A Ga atom (bonded to 4 O; 3.60 Å from the defect) at an O vacancy holding one H (charge +1; as H on metal; the missing O was bonded to 2 In and 1 Zn; nearest metals In at 2.0 Å, In at 2.2 Å, Zn at 2.6 Å, Ga at 3.4 Å and Ga at 3.6 Å) in amorphous InGaZnO4 was studied in r2SCAN (remark: such values missed their lab check; a learned potential made the glass; includes a lasting rearrangement of the glass; the sign means little, as η is near 1), where its quadrupole coupling C_Q of ⁷¹Ga equals -14.9 MHz and its field-gradient asymmetry η equals 0.97.